Simulation summary

| compound | symmetry | case | theory | remark | result |
|---|---|---|---|---|---|
| trigonal CuNb$_{2}$CS$_{2}$ | P3m1 | under 7.5 GPa | PBEsol | without LO-TO splitting | highest Γ-point phonon frequency 676 cm-1 |
| Ti3Cr2Si2C7 | R3m | on the lattice of Ti3Mo2Si2C7 | PBEsol | - | density of states within about 0.4 eV of the Fermi energy 0.295 states/eV per atom; spin polarization near E$_{F}$ 40.70 %; largest local magnetic moment (spin contribution) 1.609 μB |